- Cr4GeC2As in P-6m2: PET-OMat-S (machine-learned potential) lowest optical phonon frequency at Γ (imaginary shown as negative) 92.26 cm-1
- La6Ge2AsTe3 in P-1, neutral vacancy on the La sublattice (next to 1 As, 2 Ge and 3 Te), periodic cell with 36 atoms: HSE06 DOS near E_F (about ±0.4 eV) 0.197 states/eV per atom
- La3Y2Se6 in C2/m, S-on-Se substitution (next to 3 Y), 1 of 18 replaced: rVV10 (remark: doubtful: it relaxed to a cell whose proportions differ from the given one's by over 8%) DOS near E_F (about ±0.4 eV) 0.377 states/eV per atom
- La2Pd3Zn4Al in P-4m2: r2SCAN DOS near E_F (about ±0.4 eV) 0.528 states/eV per atom